MVS run on FePd2Ni (P4/mmm), biaxially strained by +1% in the (001) plane finished: magnetization M = 1.19 μ_B/atom
PBEsol+DMFT run on HfNbGaC (Pm) finished: largest long-lived d-shell local moment in the paramagnetic state = 0.071 Bohr magnetons, largest instantaneous d-shell magnetic moment = 1.690 Bohr magnetons, m*/m_band = 1.043